Computed values

nitrogen substituting for oxygen in amorphous indium gallium zinc oxide (In:Ga:Zn = 1:1:2), O site originally coordinated by two Zn (1.94, 2.00 Å), one In (2.12 Å) and one Ga (2.14 Å) by HSE06 (relaxed in HSE06) (remark: a learned potential made the glass; not checked against measurements, and a related check on crystals missed; one site in one model) => reaction energy of filling the O vacancy (negative if favourable) (from ½N2, charge 0 when empty and -1 when filled, Fermi level at the conduction band minimum) -0.03 eV, reaction energy of filling the O vacancy (negative if favourable) (from ½N2, charge +2 when empty and -1 when filled, Fermi level at the conduction band minimum) -1.23 eV